When amorphous Ga0.7Ti0.3O1.65 on Ge is calculated with r2SCAN with hybrid band edges (remark: a learned potential made the glass; this method failed its lab check), the electron tunneling barrier is 1.002 eV and the hole tunneling barrier is 3.605 eV.